SiO2 on the polar faces of 4H-SiC, C atom (bonded to 1 N at 1.57 Å and 3 Si at 1.90 to 1.94 Å; bonded to the added N; 1.4 Å into the 4H-SiC from the interface at the Si face (0001) of 4H-SiC) at a Si dangling bond (backed by three C) with N in place of the Si (charge 0; 1.1 Å into the 4H-SiC from the interface at the Si face (0001) of 4H-SiC) in a stack | HSE (remark: one small model of the interface) | IAO partial charge on C in the ground state -0.67 e